Simulation summary

Within PBEsol, the TlSe-type In₀.₅Ga₀.₅Se(100) surface [I4/mcm, #140] (thickness t = 8.1 Å) is found to have an E_surf of 0.15 J/m². the HfPt₃Pd₄(010) surface [Immm, #71] (thickness t = 9.9 Å) was studied in r2SCAN+SOC (remark: doubtful: it includes the strain energy of another functional's geometry), where its E_surf equals 2.04 J/m². Within LDA, the RbBr₂Cl(010) surface [Cm, #8] (thickness t = 12.8 Å) (remark: doubtful: it includes the strain energy of another functional's geometry) is found to have an E_surf of 0.12 J/m². the Ru₂Co₂NiAl₅(010) surface [Amm2, #38] (thickness t = 8.1 Å) was studied in r2SCAN+rVV10 (remark: doubtful: it includes the strain energy of another functional's geometry), where its E_surf equals 2.62 J/m².